Computed values

Crystal, Case, Functional, Remark, BE(Zr 3d5/2) relative to E_vac of the surface prior to adsorption (single-line experimental calibration) [eV]
hydroxylated m-ZrO2(-111) at a bridging OH coverage of 4.5 nm⁻², "surface Zr atom (bonded to 7 O, and to F of the adsorbate; 1.5 Å below the adsorbate-free surface's top heavy atom) beside intact adsorbed HF, adsorbed at an areal density of 0.75/nm²", r²SCAN ΔSCF on r²SCAN+rVV10 geometries, "its lab check passed, but had no case like this; its calibration, in a metal, may not carry over; at best metastable, as a reacted form is lower; less sure for a transition metal in a compound", 186.48